Calculations on AsO6PbSb (P-31c) (+1.2% equibiaxial strain in (0001)) with GGA-PBEsol yield a hole conductivity effective mass (directional harmonic mean) of 0.671 m_0, an elastic strain energy of 3.385 meV/atom and an average in-plane stress (σxx + σyy)/2 (tensile > 0) of 3.470 GPa.

Calculations on CsF2Na (R-3m) with mBJ (remark: doubtful) yield a hole conductivity effective mass (directional harmonic mean) of 3.362 m_0.